| formula | symmetry | case | method | remark | result | expt. |
|---|---|---|---|---|---|---|
| NaBe4As2P | C2/m, monoclinic | - | TM | - | volume per atom 14.9 Å^3/atom | - |
| Li7Sn | P-1, triclinic | in the Li7Al lattice | DFT (PBEsol) | - | B_0 22 GPa | - |
| chalcopyrite CuAlS2 | - | - | hybrid DFT (HSE06) | - | cell parameter a 5.335 Å; lattice parameter c 10.46 Å; density 3.448 g cm⁻³; avg. NN distance r_NN 2.278 Å; minimum distance from Cu to its nearest neighbors 2.333 Å; longest Cu bond length in the first coordination shell 2.333 Å | a = 5.323, c = 10.44 Å (chalcopyrite, 298 K), density 3.47 g/cm³ (chalcopyrite) |
| Hf3Sb2 | R-3m, rhombohedral | - | DFT (r2SCAN) | - | density 10.74 g cm⁻³; avg. NN distance r_NN 2.957 Å; cell parameter a 6.199 Å; lattice parameter c 21.71 Å; avg. NN distance at the Hf site (11 neighbors) 3.077 Å | - |
| CoPtAg2Al4 | P4mm, tetragonal | - | DFT (r2SCAN) | - | volume per atom 14.6 Å^3/atom | - |
| Sn6H16O4P2 | P-1, triclinic | - | DFT-LDA | doubtful: it includes the strain energy of another functional's geometry | formation enthalpy -0.31 eV/atom | - |
| rhombohedral Lu6MoO12 | - | - | DFT (PBEsol) | doubtful | harmonic average of the effective mass of holes over crystal directions 2.006 m₀ | - |
| FeCo2Ni9 | P4/mmm | at 8 GPa | EAM (force field) | - | volume per atom 10.5 Å^3/atom | - |
| InB6N4Sb3 | Imm2, orthorhombic | - | DFT-LDA | - | average DOS within approximately ±0.4 eV of the Fermi level 0.140 states/eV per atom | - |
| Pb2Zn3S2Se3 | Imm2, orthorhombic | - | PET-OMat-S (machine-learned potential) | without LO-TO splitting | maximum zone-center phonon frequency (no LO-TO splitting) 274 cm^-1 | - |
| In4TeSe2S | P3m1, trigonal | - | r2SCAN+D3(BJ) | - | harmonic average of the effective mass of holes over crystal directions 0.281 m₀ | - |
| Ti2Co2Cu2GaAl | P-4m2, tetragonal | - | DFT (r2SCAN) | - | volume per atom 12.7 Å^3/atom | - |
| NaCl-type NpN | - | - | hybrid DFT (HSE06) | - | average DOS within approximately ±0.2 eV of the Fermi level 0.456 states/eV per atom; DOS spin polarization near E_F 47.14 %; highest spin magnetic moment among all atomic sites 3.021 μ_B | ordered moment 1.4 μB (for Np) |
| Aurivillius-phase BaBi2Nb2O9 | - | - | r2SCAN+D3(BJ) | - | harmonic average of the effective mass of holes over crystal directions 1.530 m₀; median photon energy of the optical transitions 6.445 eV | - |
| Sb2PBi | I-42d, tetragonal | - | PET-OMAD-S (machine-learned potential) | without LO-TO splitting | maximum zone-center phonon frequency (no LO-TO splitting) 169 cm^-1 | - |
| Sr3Ni | P6322, hexagonal | in the Sr3Pt lattice | PBEsol+DMFT | - | largest screened d-shell local moment in the paramagnetic phase 0.005 μ_B; maximum short-time (τ = 0) d-shell moment 0.773 μ_B; mass enhancement m*/m 1.014 | - |
| La2CoPtO6 | P21/c, monoclinic | NSP calculation | hybrid DFT (HSE06) | - | computed electronic band gap 0.00 eV | - |
| ordered NbMo2.5W2.5 | P2/c, monoclinic | -0.5% (001) biaxial strain | DFT (PBEsol) | - | average DOS within approximately ±0.4 eV of the Fermi level 0.491 states/eV per atom; E_strain 1.366 meV per atom; half-trace of the in-plane stress tensor (compression negative) -2.752 GPa | - |
| Ti3Te4 | R-3, rhombohedral | +2% (0001) biaxial strain | r2SCAN+D3(BJ)-ATM | - | volume per atom 28.4 Å^3/atom | - |
| Ta2Pt9Ni | P4/mmm, tetragonal | - | PBEsol+SOC | - | computed electronic band gap 0.00 eV | - |
| CoCuIn | I4mm, tetragonal | - | HISS | - | elastic Debye temperature θ_D 338.1 K | - |
| BiAsO4 | I41/amd, tetragonal | - | LC-ωPBE | - | computed lowest direct bandgap 10.07 eV; median photon energy of the optical transitions 14.61 eV | - |
| KOsOBr4 | C2/m | -1.6% uniaxial strain along [001] | vdW-DF-cx | - | volume per atom 24.5 Å^3/atom | - |
| Au2ZnO4 | Fd-3m | - | DFT-LDA | doubtful: it includes the strain energy of another functional's geometry | formation enthalpy -0.25 eV/atom | - |